formula, system, method, remark, result
SiHOC(CF3)(CHC(CF3)(O))* → SiOC(CF3)(CHC(CF3)(O))* + H* on Cu(111), -, optB88-vdW//rev-vdW-DF2, "the same calculation in rev-vdW-DF2 missed its lab check; a lower path, on which other bonds change too, may exist", activation energy from the adsorbed reactant 0.72 eV
elementary step HCOOH* → CHOH* + O* on CH2CHCHCH2-covered Ru(0001) with 2.0 preadsorbed CH2CHCHCH2 per nm², surface cell area 1.02 nm², optB88-vdW//rev-vdW-DF2, the same calculation in rev-vdW-DF2 missed its lab check on clean surfaces' barriers, "activation energy from the adsorbed reactant 0.82 eV; ΔEa,app (covered − clean), with gas-phase reference states 0.10 eV"
the reaction tmm* → CH2CCH2* + CH2* on Hf/N-terminated HfN(100), tmm: trimethylenemethane, rev-vdW-DF2, this method missed its lab check, activation energy from the adsorbed reactant 2.09 eV
reaction SiH3CH3* → CH3* + SiH3* on Si-terminated C54-TiSi2(111) precovered with 1.7 C6H6 per nm², surface cell area 1.82 nm², optB88-vdW//rev-vdW-DF2, the same calculation in rev-vdW-DF2 missed its lab check on clean surfaces' barriers; an adsorbed state may be short-lived, activation energy from the adsorbed reactant 0.83 eV
CH2CHCH(CH2)O* → CH2CCH(CH2)O* + H* on Ir(100), -, rev-vdW-DF2, this method missed its lab check, activation energy from the adsorbed reactant 0.51 eV
reaction Rh(MeCp)(chd)* → Rh(cyclo[C(CH2)CHCHCHCH])(chd)* + H* on Rh(111) precovered with 10.2 H per nm², "1.57 nm² cell, chd: 1,3-cyclohexadiene", optB88-vdW//rev-vdW-DF2, the same calculation in rev-vdW-DF2 missed its lab check on clean surfaces' barriers, "activation energy from the adsorbed reactant 0.55 eV; ΔEa,app (covered − clean), with gas-phase reference states 0.19 eV"
the reaction Si3H8* → SiH3SiH2* + SiH3* on Co/Si-terminated CoSi(100) precovered with 3.4 CO per nm², 1.17 nm² cell, optB88-vdW//rev-vdW-DF2, "the same calculation in rev-vdW-DF2 missed its lab check on clean surfaces' barriers; it may split as it lands; the barrier may be too low, as DFT didn't follow the whole path", activation energy from the adsorbed reactant 0.51 eV
reaction Ti(cyclo[CCHCHCHCH])(CH3)2(Cp)* → Ti(CH3)2(Cp)* + cyclo[CCHCHCHCH]* on Si-terminated TiSi(210) (axes b < c < a), -, optB88-vdW//rev-vdW-DF2, "the same calculation in rev-vdW-DF2 missed its lab check; an adsorbate's ring lies on the surface, and has nearly left its metal", activation energy from the adsorbed reactant 0.95 eV
reaction Sc(Cp)* → Sc(cyclo[CCHCHCHCH])* + H* on Al/Sc-terminated Al3Sc(111) precovered with 6.9 Sc per nm², surface cell area 1.16 nm², RPBE//rev-vdW-DF2, the program warned about an electronic state, activation energy from the adsorbed reactant 0.92 eV; reverse activation barrier from the separately adsorbed products 1.36 eV
reaction Ni(CH2CHCH2)(Cp)* → Ni(CH2CHCH)(Cp)* + H* on Ni/Si-terminated NiSi(111) precovered with 5.2 Cl per nm², surface cell area 1.16 nm², optB88-vdW//rev-vdW-DF2, "the same calculation in rev-vdW-DF2 missed its lab check on clean surfaces' barriers; the layer rearranges into a higher form than its reference, and a lower one may exist; the search may have missed a lower arrangement of the layer; the barrier may be too low, as DFT didn't follow the whole path", activation energy from the adsorbed reactant 0.75 eV
the reaction CF3CCHC(CF3)O* → CF3CCHC(CF2)O* + F* on Al/Cu-terminated θ-CuAl2(101), -, rev-vdW-DF2, this method missed its lab check, activation energy from the adsorbed reactant 0.17 eV
the reaction HN(CH3)2* → N(CH3)2* + H* on Al-terminated D023-ZrAl3(110), -, optB88-vdW//rev-vdW-DF2, the same calculation in rev-vdW-DF2 missed its lab check, activation energy from the adsorbed reactant 1.01 eV; apparent activation energy relative to the gas-phase reactant -0.27 eV
reaction Rh(CH2CHCH2)* → Rh* + CH2CHCH2* on Al/Rh-terminated RhAl(110) precovered with 3.0 I per nm², surface cell area 1.01 nm², RPBE//rev-vdW-DF2, DFT didn't follow the whole path, "activation energy from the adsorbed reactant 1.36 eV; reverse activation barrier from the separately adsorbed products 1.09 eV; ΔEa,app (covered − clean), with gas-phase reference states -0.07 eV"
splitting of surface-bound Si2H6 into adsorbed SiH3SiH2 and one hydrogen adatom on the silicon-terminated (10-12) face of TaSi2 precovered with 7.9 bromine atoms per square nanometer, surface cell area 1.53 nm², RPBE//rev-vdW-DF2, "the surface itself rearranges; it may split as it lands; the layer has a lower arrangement that the search missed; the saddle has no imaginary mode on a rigid slab; the layer rearranges into a higher form than its reference, and a lower one may exist; may include a further rebuilding of the surface; DFT didn't follow the whole path; the reactant is unbound in this method, so this means little", activation energy from the adsorbed reactant 1.97 eV
Si3H8(a) → SiH3SiH2SiH2(a) + H(a) on Si-terminated t-MoSi2(112) predosed to a coverage of 5.6 I atoms/nm², surface cell area 1.24 nm², rev-vdW-DF2, "this method missed its lab check on clean surfaces' barriers; the surface itself rearranges; the barrier may be far too high, as the path may not begin at the reactant's lowest pose; the layer rearranges into a higher form than its reference, and a lower one may exist; the search may have missed a lower arrangement of the layer", activation energy from the adsorbed reactant 1.16 eV
reaction NiCp(NO)* → Ni(Cp)* + NO* on Ni-terminated δ-Ni2Si(100) (axes b < a < c) precovered with 22.9 Ni per nm², surface cell area 1.05 nm², RPBE//rev-vdW-DF2, "the barrier may be too high, as the path starts above the reactants' lowest state; the program warned about an electronic state; only an estimate, as no saddle converged", "activation energy from the adsorbed reactant 0.67 eV; apparent activation energy relative to the gas-phase reactant -1.16 eV; ΔEa,app (covered − clean), with gas-phase reference states -0.27 eV"